compound  space group  system  theory  result
InGaGe2Te6  P312  -  r²SCAN+D3(BJ)-ATM  ΔEf -0.21 eV atom⁻¹
Na₃Ba₃SbBi₂  P31m, trigonal  neutral O interstitial (Oᵢ), 27-atom supercell  r2SCAN meta-GGA  largest displacement of a host atom 0.254 Å
ScRuIn  P6̄2m, hexagonal  (101̄0) slab, 17.5 Å thin film  HSE06 hybrid DFT  DOS within ~0.2 eV of EF 0.505 states/eV per atom
Zn₂HgO₃  C2/m, monoclinic  -  MACE-MPA-0 (machine-learned potential)  G_VRH 31.46 GPa; E_Hill 87.02 GPa; Poisson's ratio (Hill) 0.383; polycrystalline longitudinal elastic wave velocity vl 4.476 km s⁻¹; transverse sound velocity vt of the polycrystalline aggregate 1.948 km s⁻¹; Debye temperature from elastic constants 281.0 K